Crystal  Space group  System  lab value  Theory  Result
Li2FeGe2O6  Fdd2  -  -  PBE+U  a-axis length 7.638 Å; cell length b 19.70 Å; c-axis length 7.554 Å
Fe₃NiB₄  Pm  -  -  PBE  a-axis length 3.993 Å; cell length b 2.957 Å; c-axis length 5.414 Å; density 7.000 g/cc; average nearest-neighbor distance 1.961 Å; interaxial angle β in the conventional cell 90.70 deg
WMoS₂Te₂  P6̄m2  +0.8% biaxial strain in the (0001) plane  -  rVV10  a-axis length 3.426 Å; c-axis length 13.28 Å; density 7.374 g/cc; average nearest-neighbor distance 2.617 Å; minimum distance from W to its nearest neighbors 2.745 Å; first-shell W bond distance (max.) 2.745 Å
SnGe2O6  C2/c  -0.5% biaxial strain in the (001) plane  -  PBEsol  a-axis length 9.996 Å; cell length b 8.993 Å; c-axis length 5.627 Å; density 5.010 g/cc; average nearest-neighbor distance 1.778 Å; minimum distance from Sn to its nearest neighbors 1.988 Å
ZrTiO4  P-4m2  -  ZrTiO4 (orthorhombic, Pbcn): density 5.15 g/cm³ (theoretical density from unit cell)  PBE  a-axis length 3.513 Å; c-axis length 5.283 Å; density 5.173 g/cc; average nearest-neighbor distance 1.988 Å
HfGe₃O₈  Cmmm  -2.4% biaxial strain in the (001) plane  -  r2SCAN  a-axis length 6.176 Å; cell length b 6.297 Å; c-axis length 6.051 Å; density 7.400 g/cc; average nearest-neighbor distance 1.886 Å; minimum distance from Ge to its nearest neighbors 1.844 Å
Ta₃NbCN₃  Cm  at 12 GPa  -  r2SCAN  a-axis length 13.07 Å; cell length b 3.138 Å; c-axis length 5.416 Å; density 11.31 g/cc; average nearest-neighbor distance 1.984 Å; minimum distance from N to its nearest neighbors 1.966 Å
chalcopyrite CuAlS₂  I4̄2d  +1% uniaxial strain along [001]  unstrained CuAlS2 (chalcopyrite, I-42d): a = 5.31, c = 10.42 Å, density 3.47 g/cm³  PBE  a-axis length 5.328 Å; c-axis length 10.68 Å; density 3.389 g/cc; average nearest-neighbor distance 2.298 Å; minimum distance from Al to its nearest neighbors 2.287 Å; first-shell Al bond distance (max.) 2.287 Å